First-principles data

We ran HSE06-D3(BJ)//r2SCAN+rVV10 on isopropoxodimethylaluminium adsorbed on a full inhibitor layer of acetic acid (bound by AcOH + OH* → C2H3O2* + H2O; 5.4 per nm²), less one molecule per cell, on amorphous Al2O3 surface bearing 7.2 OH groups per nm² (1.11 nm² of surface per supercell) (remark: not checked against measurements; one patch of a glass that a learned potential made; the reference layer relaxed to a lower form; the slab has a lower form) and found that its molecular adsorption energy (negative if bound) is -1.62 eV.
We ran optB88-vdW//r2SCAN+rVV10 on MoOCl4 adsorbed on a full inhibitor layer of butanethiol (bound by BuSH → C4H9S* + ½ H2; 5.9 per nm²), less one molecule per cell, on bare Mo(110) (1.54 nm² cell) (remark: not checked against measurements; its electronic state is in doubt; the inhibitors move aside, over an unknown barrier) and found that its molecular adsorption energy (negative if bound) is -4.39 eV.